the second transition state in the aqueous cleavage of the Si-O bond of Si(CH3)-O at a corner of the cage Si4O6, whose other corners bear H (a cluster model of a low-k organosilicate) by H3PO4 (3 further explicit waters, etchant at 1 mol/L, associative path; at this point: Si-O breaks and 2 H transfers) was studied in B3LYP-D4/C-PCM, where its distance between the central Si and the leaving O equals 1.931 angstrom and its magnitude of the imaginary frequency ν‡ equals 340 1/cm.
Within B3LYP-D4/C-PCM, the transition state in the aqueous cleavage of the Si-O bond of Si(CH3)3-OSiH3 (a cluster model of a low-k organosilicate) by water (3 further explicit waters, in pure water, direct path with no adduct; at this point: Si-O forms, Si-O breaks and 4 H transfers) is found to have a distance between the central Si and the leaving O of 3.004 angstrom, a magnitude of the imaginary frequency ν‡ of 77 1/cm, a bond-forming Si–O distance of 1.819 angstrom and a ∠(incoming group···central atom–leaving group) of 167 °.
the gas-phase reaction Si(CH3)3(OCH3) + HOSiH2OSiH2OH → Si(CH3)3(OSiH2OSiH2OH) + CH3OH (second reactant: a molecular model of a pair of neighbouring silanols; surface modeled: silica) was studied in ωB97X-D3(BJ), where its interatomic distance R(Si-O) of the newly created bond in the first product equals 1.66 angstrom, its Mayer bond order of the new Si-O bond in the first product equals 1.02, its q(Si) at the reaction center of product 1 (Hirshfeld) equals 0.45 e, its interatomic distance R(H-O) of the newly created bond in the second product equals 0.96 angstrom and its second-product Mayer bond order for the newly created H–O bond equals 0.98.
Within B3LYP-D4/C-PCM, the second intermediate in the aqueous cleavage of the Si-O bond of Si(OPO(OH)2)(OSiH3)2-OSiH3 (a cluster model of SiO2) by H3PO4 (3 further explicit waters, etchant at 1 mol/L, associative path; at this point: adduct) is found to have a distance between the central Si and the leaving O of 1.651 angstrom.
Within B3LYP-D4/C-PCM, the intermediate in the aqueous cleavage of the Si-O bond of Si(OSiH3)(OH)2-OSiH3 (a cluster model of SiO2) by F⁻ with NH4⁺ (3 further explicit waters, etchant at 1 mol/L, its parts already together, associative path; at this point: adduct) is found to have a distance between the central Si and the leaving O of 1.774 angstrom, a length of the new Si-F bond of 1.718 angstrom and an angle of the new bond relative to the bond to the leaving group of 179 °.
Within ωB97X-D3(BJ), gaseous Si(O)HBr⁺ (doublet, cation of: bromohydridooxosilicon) (remark: the ion is at best metastable) is found to have a Si–O distance of 1.617 angstrom, a Si–H distance of 1.465 angstrom, a Si–Br distance of 2.087 angstrom, an angle subtended at Si by Br and H of 128 °, an angle subtended at Si by Br and O of 117 ° and an angle subtended at Si by H and O of 115 °.
Within B3LYP-D4/C-PCM, the solute SiF3-OSO2OH in liquid H2O (reactant state, dash marks the bond to be attacked) is found to have a distance between the central Si and the leaving O of 1.633 angstrom.
Within ωB97X-D3(BJ), the transition state of the gas-phase ligand exchange Ir(acac)(cod) + Si2H6 → IrH(cod) + CH3C(O)CHC(CH3)OSiH2SiH3 (singlet path, step 1 of 2; acac: acetylacetonate, cod: 1,5-cyclooctadiene) is found to have a Si-O bond distance (bond that forms during the reaction) of 2.92 angstrom and a Mayer bond index of the Si-O bond that the reaction creates of 0.00.
the first transition state in the aqueous cleavage of the Si-O bond of Si(OH)2F-OSiH3 (a cluster model of SiO2) by acid hydrolysis with H3O⁺ (3 further explicit waters, etchant at 1 mol/L, associative path; at this point: Si-O forms) was studied in B3LYP-D4/C-PCM, where its distance between the central Si and the leaving O equals 1.621 angstrom, its magnitude of the imaginary frequency ν‡ equals 141 1/cm, its bond-forming Si–O distance equals 2.255 angstrom and its ∠(incoming group···central atom–leaving group) equals 81 °.
the third transition state in the aqueous cleavage of the Si-O bond of SiF3-OSi(OH)2F (a cluster model of SiO2) by F⁻ (3 further explicit waters, etchant at 1 mol/L, associative path; at this point: Si-O breaks and 2 H transfers) was studied in B3LYP-D4/C-PCM, where its distance between the central Si and the leaving O equals 1.888 angstrom and its magnitude of the imaginary frequency ν‡ equals 554 1/cm.
the first transition state in the aqueous cleavage of the Si-O bond of Si(OH)3-OSiF3 (a cluster model of SiO2) by water (3 further explicit waters, in pure water, associative path; at this point: Si-O forms) was studied in B3LYP-D4/C-PCM, where its distance between the central Si and the leaving O equals 1.688 angstrom, its magnitude of the imaginary frequency ν‡ equals 134 1/cm, its bond-forming Si–O distance equals 2.287 angstrom and its ∠(incoming group···central atom–leaving group) equals 178 °.
Within B3LYP-D4/C-PCM, the second intermediate in the aqueous cleavage of the Si-O bond of SiF3-OSO2OH (a cluster model of SiO2 in sulfuric acid) by water (3 further explicit waters, in pure water, associative path; at this point: adduct) is found to have a distance between the central Si and the leaving O of 1.841 angstrom.